Calculated properties

* gas-phase ion-pair formation e⁻ + Hnacnac → CH3NC(CH3)CHCCH3⁺ (rearranged) + NHMe⁻ + e⁻, parent molecule: N,N'-dimethyl-2,4-pentanediimine (enamine): B2GP-PLYP-D3(BJ)//ωB97X-D3(BJ) (remark: not checked against measurements) 0 K thermochemical threshold energy 9.10 eV